DFT results

1. c-BN, Fe at an interstitial site, charge +1, 1 unpaired electron, no free-carrier scattering, 1e20 defects/cm³, 300 K, relaxation-time approximation: HSE06 (partly with r²SCAN force constants) + T-matrix and Boltzmann transport (remark: the same calculation in r2SCAN missed its lab check on dopants that give free carriers; the defect's scattering is probably a little low; leaves out scattering by the defect's spin or reorientation; from a small supercell, whose images affect the defect strongly; rough, as a distortion around the defect is nearly unstable) ν at 50% cumulative κL 11 THz, mean free path below which phonons carry 50% of the heat 45 nm
2. Al2O3/InP(001) stack (In-terminated substrate), O atom (bonded to 2 Al at 1.76 Å and 1 In at 2.15 Å; 4.3 Å from the defect's centre; 1.3 Å into the amorphous Al2O3 from the interface) at an In dangling bond (backed by two P and one O) (charge 0; spin moment 1 μB; 0.4 Å into the InP from the interface) in a stack: HSE06 ΔSCF (remark: atoms' shifts narrowly missed their lab check; one small model of the interface; the mean of any spin-split line) O 1s CLS vs. mean BE inside defect-free a-Al2O3 -0.21 eV
3. hexagonal La2O3 (P-3m1), Y on La's site next to a vacancy of O, charge -1, spin 1/2, on the O site with 6 La at a mean 2.73 Å, about C1 symmetry, nucleus: La with 7 O at 2.35 to 2.83 Å, 3.84 Å from the atom with the most spin: r²SCAN on HSE06 geometries (remark: this charge is never the stable one; the defect's images may have set the spin's place; the isotropic part lacks core polarization) ¹³⁹La Fermi contact hyperfine coupling -7.71 MHz, b(¹³⁹La) (A∥ = a_iso + 2b) 3.70 MHz
4. single Mg adatom on uncoated InAs(110): PBEsol (remark: the same calculation in r2SCAN+rVV10 missed its lab check on metal adatoms; the adatom is metastable, as it's lower once it enters or rearranges the surface) atomic adsorption energy with respect to the isolated atom (negative means binding) -1.567 eV
5. amorphous Ga2O3, O atom (neighbours Ga at 1.84 Å (which has 4 O), Ga at 1.89 Å (4 O), Ga at 1.93 Å (4 O)), defect-free, quenched sample 7, 1 eV broadening, energy scale calibrated to ZnO's measured peak: LAK with a full core hole on r²SCAN geometries (remark: not checked against measurements; a learned potential made the glass) O K-edge XAS peak cross-section (1st of 2 peaks) 1.02 Mb, maximum cross-section σ_max of O K-edge absorption peak 2 of 2 1.05 Mb
6. monolayer of HfSe2 atop a polar In2Te3 monolayer isostructural with α-In2Se3, 2×2 on √3×√3 cells, rotated by 30°, the polar layer strained to fit, the polar layer's dipole towards HfSe2, which lies on its fourfold side: optB86b-vdW (remark: not checked against measurements; rough, as the gap is nearly or fully closed; sensitive to the choice of valence shells) layer-layer binding energy 17.22 meV Å⁻², vertical distance between the nearest atomic planes of adjacent layers 3.410 Å
7. zinc-blende InP (F-43m), In on P's site, net spin 2 μB at charge 0 and 1 μB at charge -1: r²SCAN (remark: such energies were too low in their lab check) vertical electron photoionization energy of the defect in charge state -1 0.46 eV, vertical emission energy for radiative hole capture at charge state -1 0.57 eV, vertical excitation energy from the VBM to the defect level, initial charge state 0 1.01 eV
8. (0001)-oriented α-Al2O3 with a hydroxylated surface, 15.3 bridge-bonded OH per nm², reaction O-H* + Sb(NMe2)3 → O-Sb(NMe2)2* + HNMe2 (first ligand exchange), 1.37 nm² cell: ωB97M-V//r²SCAN+rVV10 (remark: not checked against measurements; includes a rearrangement after desorption) energy cost of desorbing the gaseous product from the surface -0.48 eV
9. 3C-SiC, Au substituting for Si, in its lowest form at each charge: r²SCAN (remark: the spin is unsure; not checked against measurements) lowest diagonal component of the elastic dipole tensor in its principal axes, for charge state -1 and a Fermi level at the valence band edge (positive if it swells the crystal) 10.2 eV, middle eigenvalue of the elastic dipole tensor, charge state -1, EF at the valence band maximum (positive for lattice expansion) 10.9 eV, maximum eigenvalue of the elastic dipole tensor Pij for q = -1 and EF = E_VBM (positive = expansive) 18.4 eV
10. NiSi (Pnma), free-standing 2.04 nm diameter [010] nanowire, 92 atoms per repeat, as Ni46Si46, 300 K, current along the wire, by projection on atomic spheres: r²SCAN G_undercoordinated/G_total (ballistic) 48.0 %
11. bare Si(100), with buckled dimers (p(2×2)), C atom (in C5H5; bonded to H and 2 C; C-C 1.36 to 1.47 Å; one of 2 alike) of the adsorbed product of the step MgCp2 → Mg(C5H5)* + C5H5*, coverage 0.85 per nm²: r²SCAN on r²SCAN+rVV10 geometries (remark: the product may have lower forms) net Bader charge of the carbon atom in the ground state -0.02 e
12. Al(CH3)3* → Al(CH3)2* + CH3* on (CH3)3CN/Mo(321) ((CH3)3CN precoverage = 3.0 nm⁻²), 1.67 nm² cell: optB88-vdW//rev-vdW-DF2 (remark: the same calculation in rev-vdW-DF2 missed its lab check on clean surfaces' barriers; it may split as it lands; the layer has a lower arrangement that the search missed; the layer rearranges into a higher form than its reference, and a lower one may exist; the search may have missed a lower arrangement of the layer) reaction barrier measured from the adsorbed reactant 0.29 eV
13. tetragonal TiAl3 intermetallic (I4/mmm, No. 139), D022 structure, in tension along [001], other stresses relaxed: RPBE (remark: past the first instability in r2SCAN) tensile Cauchy stress σ at a strain of 22.5% 23.1 GPa, tensile Cauchy stress σ at a strain of 25% 23.5 GPa, tensile Cauchy stress σ at a strain of 27.5% 23.6 GPa, tensile Cauchy stress σ at a strain of 30% 23.4 GPa, tensile Cauchy stress σ at a strain of 32.5% 22.8 GPa
14. OH-terminated α-cristobalite SiO2(101) with 4.9 single Si-OH groups per nm², band of the O-H stretch of hydrogen-bonded OH bonded to Si (the higher in wavenumber of 2 such; one mode per cell) at the reacting site after the step Ru(chd)(CO)3 → Ru(chd)(CO)2* + CO (chd = 1,3-cyclohexadiene), 1.6 nm² cell: rev-vdW-DF2 (remark: such values missed their lab check in r2SCAN+rVV10; the product may have lower forms) harmonic frequency ω 3620 cm-1
15. the reaction Ir(CH2CHCH2)2* → Ir(CH2CHCH2)(CH2CHCH)* + H* on Ir(100): optB88-vdW//rev-vdW-DF2 (remark: this method puts whole depositions too far uphill) surface reaction energy ΔE, each adsorbate in its own cell -0.35 eV
16. amorphous HfOF2, ligand transfer F* + Sn(acac)2 → acac* + SnF(acac), which hands acac to a top Hf atom (originally bonded to 6 F), 1.39 nm² cell: transition-state theory on HSE06-D3(BJ)//r²SCAN+rVV10 (remark: r2SCAN+rVV10 missed its lab check on barriers; a lower path may exist; one site of one small amorphous model; the products lie above the transition state) log10 k_ads→TS (s⁻¹) at 150 °C, adsorbed state as reactant 10.3, log10 k_ads→TS (s⁻¹) at 250 °C, adsorbed state as reactant 10.7, log10 k_ads→TS (s⁻¹) at 350 °C, adsorbed state as reactant 11.0